Computed values

At the DFT-PBEsol level, cesium platinum iodide (Cs2PtI6) (space group Fm-3m) (+0.75% biaxial strain in the (111) plane) (remark: doubtful) shows a directionally averaged hole effective mass (harmonic mean) of 0.778 m_e. At the LMBJ level, PbSiO3 (space group Pmmn) shows a directionally averaged hole effective mass (harmonic mean) of 1.642 m_e. At the DFT-PBEsol level, Cs4Ag2AsSb (space group Amm2) shows a directionally averaged hole effective mass (harmonic mean) of 1.070 m_e. At the DFT-PBEsol level, ordered Ba0.25Sr0.75ZrO3 (space group P-42m) (+1% biaxial strain in the (001) plane) (remark: doubtful) shows a directionally averaged hole effective mass (harmonic mean) of 3.007 m_e. According to rSCAN, MgHgTe2 (space group Pmn21) (-0.75% uniaxial strain along [010]) has a directionally averaged hole effective mass (harmonic mean) of 0.424 m_e, a strain energy of 0.240 meV atom⁻¹ and a σ_uniaxial (tensile > 0) of -0.289 GPa. At the r2SCAN+D3(BJ) level, SbAs3Se6 (space group P21/m) (-0.8% uniaxial strain along [100]) shows a directionally averaged hole effective mass (harmonic mean) of 0.486 m_e, a strain energy of 0.157 meV atom⁻¹ and a σ_uniaxial (tensile > 0) of -0.234 GPa. At the N12 level, C16H8F6O6S2 (space group P-1) (at 1 GPa) (remark: doubtful) shows a directionally averaged hole effective mass (harmonic mean) of 2.953 m_e. At the DFT (LDA) level, ordered BiTeI0.5Cl0.5 (space group P3m1) shows a directionally averaged hole effective mass (harmonic mean) of 1.125 m_e. At the r2SCAN+D4 level, C14N2H6SeO (space group P1) (remark: doubtful) shows a directionally averaged hole effective mass (harmonic mean) of 0.498 m_e. According to DFT-r2SCAN, Pb2La2ZnW2O12 (space group R-3) has a directionally averaged hole effective mass (harmonic mean) of 1.433 m_e. At the r2SCAN+D4 level, C5H10CdN4O4S2 (space group P212121) (at 2 GPa) (remark: doubtful) shows a directionally averaged hole effective mass (harmonic mean) of 6.140 m_e. At the r2SCAN+D3(BJ) level, ordered Sc2S0.5Se1.5Te (space group R3m) shows a directionally averaged hole effective mass (harmonic mean) of 0.475 m_e.